Calculated properties

r2SCAN+rVV10 run on NH3 on an amorphous SiO2 film surface with [OH] = 4.1 nm⁻², molecularly adsorbed at 0.69 per nm² (remark: one small patch, and a learned potential made the glass; the surface is metastable, as it has a lower form) finished: deformation energy of the surface = 0.19 eV, deformation energy of the adsorbate = 0.00 eV, interaction energy of the deformed adsorbate and surface = -1.09 eV, nonlocal dispersion term of the adsorption energy = -0.11 eV, zero-point energy change on adsorption = 0.11 eV, highest harmonic wavenumber of the adsorbate = 3578 cm-1
r2SCAN+rVV10 run on clean TiN(100) with adsorbed TiF4, molecularly adsorbed at 0.86 per nm² finished: deformation energy of the surface = 0.65 eV, deformation energy of the adsorbate = 3.56 eV, interaction energy of the deformed adsorbate and surface = -7.87 eV, nonlocal dispersion term of the adsorption energy = -0.42 eV, zero-point energy change on adsorption = 0.03 eV, highest harmonic wavenumber of the adsorbate = 700 cm-1
r2SCAN+rVV10 run on Al(NMe2)3 adsorbed on bare monoclinic HfO2(-111), molecularly adsorbed at 0.76 per nm² finished: deformation energy of the surface = 1.01 eV, deformation energy of the adsorbate = 2.09 eV, interaction energy of the deformed adsorbate and surface = -7.33 eV, nonlocal dispersion term of the adsorption energy = -0.85 eV